First-principles data

| Compound | Space group | Case | Method | Remark | Result | measured |
|---|---|---|---|---|---|---|
| AgTeSe2 | I4/mmm | - | r2SCAN | - | volume 23.5 A^3/atom | - |
| demicheleite-(Cl) (bismuth sulfochloride) | - | neutral missing S atom (VS), 24-atom cell, from the pure elements | r2SCAN | doubtful: it includes the strain energy of another functional's geometry | defect formation enthalpy ΔH_f 1.55 eV | - |
| SnSSe | P21/m | freestanding sheet, 1 layer | HSE06 | - | calculated minimum direct energy gap 1.699 eV | - |
| scotlandite (lead sulfite) | - | - | r²SCAN+rVV10 | doubtful: it includes the strain energy of another functional's geometry | enthalpy of formation -1.47 eV per atom | PbSO3 (phase not stated): formation enthalpy -669.9 kJ/mol (298 K) |
| K4HgAsP | R3m | - | PBEsol | - | m_e* 0.27 mₑ | - |
| TiMoN2(11-20) | P-6m2 | 8.6 Å film | LDA | - | surface energy γ 2.62 J m⁻² | - |
| cubic aluminum antimonide | - | neutral missing Sb atom (VSb), 32-atom cell, Sb-rich | PBE | - | defect formation enthalpy ΔH_f 3.74 eV | - |
| Si3H | - | freestanding sheet | RPBE | - | ionization potential (IP) 4.61 eV | - |